Simulation summary

| crystal | case | theory | min. Ag-Ir interatomic distance, d_min [angstrom] | Ag solute Bader net charge [e] | Δδn (normal expansion, relative to clean GB) [angstrom] |
|---|---|---|---|---|---|
| Ag-decorated Σ5 (210)[001] symmetric tilt GB in face-centred cubic Ir | substituting for Ir, 3.03 solute atoms per nm² | r2SCAN | 2.85 | 0.23 | 0.08 |